Simulation summary

bcc Mo(110) roughened by a compact island of about half a monolayer of its own atoms, 112 Å² surface cell by PBEsol + Boltzmann transport (remark: the same calculation in r2SCAN missed its lab check) → diffusivity of surface scattering, 1 - p (0 if perfectly specular) 0.789, one surface's contribution to (ρ − ρ0)d in a thick film, averaged over all current directions 8.09 μΩ cm nm, excess resistivity × film thickness per surface, thick-film limit, for current flow along [001] 9.26 μΩ cm nm, excess resistivity × film thickness per surface, thick-film limit, for current flow along [1-10] 6.90 μΩ cm nm
rutile TiO2, (101) film strained 50% of the way to the lattice of IrO2, space group P21/c by LDA (remark: not checked against measurements) → elastic strain energy relative to the stress-free state 2.0 meV per formula unit, ½(σ11 + σ22) in the film plane (positive when tensile) -1.6 GPa, imposed in-plane lattice strain via the basal cell edge (+ = tensile) -1.23 %, in-plane lattice-mismatch strain via c (negative if compressive) 3.78 %
alpha-quartz O2Si, pair made of carbon replacing silicon and tin replacing silicon (C_Si–Sn_Si), charge state 0, C1 symmetry by RPBE at r2SCAN's lattice (remark: the structure may be metastable in r2SCAN) → interatomic distance d_C–O from the defect C, averaged over 4 adjacent O atoms 1.407 Å
Sr10Al4Si6O [Immm], r2SCAN structure, axes a < b < c by HSE → ρλ along the a axis at constant λ 40.1 ×10⁻¹⁶ Ω m², ρλ along the b axis at constant λ 5820 ×10⁻¹⁶ Ω m², ρ₀λ product along c (constant mean free path approximation) 3220 ×10⁻¹⁶ Ω m², ρ·λ (constant-MFP model, with ρ taken as 3/Tr σ) 118 ×10⁻¹⁶ Ω m²
a-InGaZnO4 (cooling rate 270 K/ps), In atom (bonded to 6 O; 3.53 Å from the defect) at an O vacancy holding one H (charge +1; as H on metal; the missing O was bonded to 1 In, 1 Ga and 2 Zn; nearest metals Ga at 1.9 Å, Zn at 2.4 Å, Zn at 2.5 Å, In at 2.8 Å and Ga at 3.3 Å) by HSE06 on r2SCAN geometries (remark: such values missed their lab check, which had only other elements; a learned potential made the glass) → C_Q(¹¹⁵In) 191 MHz
ScSi [#63], scandium self-interstitial (Sc_i) by RPBE + transition-state theory with r2SCAN vibrations (remark: the same calculation in r2SCAN missed its lab check on diffusion in compounds) → lg D of the migrating defect in the [010] direction (b axis), D in cm² s⁻¹, 300 °C -13.5
a free-standing (110) film of 5 cation layers cut from cubic (Fm-3m) HfO2, bare, held to its symmetry by r2SCAN+rVV10 (remark: not checked against measurements; keeps its phase only while its symmetry is held) → eff. coordination no., cation layer 1 from the surface, avg. of both faces 5.8, eff. coordination no., cation layer 2 from the surface, avg. of both faces 7.8, eff. coordination no., cation layer 3 from the surface, avg. of both faces 8.0
antipolar orthorhombic (Pbca) Hf0.5Zr0.5O2 with Sr on 9.38% of the cation sites and compensating vacancies on 4.69% of the O sites, stress-free, one quasi-random Zr15Hf14Sr3O61 cell by GGA-PBEsol (remark: not checked against measurements) → pseudocubic short-axis length 5.043 Å, intermediate edge length of the pseudocubic cell 5.147 Å, largest of the three pseudocubic cell lengths 5.270 Å